Computed values

AgZnInTe2Se [P1] / HISS / enthalpy of mixing ΔH_mix from the Cm end members AgZnInTe3 and AgZnInSe3: 7.845 meV per atom
Ag2Zn2In2Te3Se3 [P1] / HSE06 (remark: doubtful: it includes the strain energy of another functional's geometry) / enthalpy of mixing ΔH_mix from the Cm end members AgZnInTe3 and AgZnInSe3: 12.00 meV per atom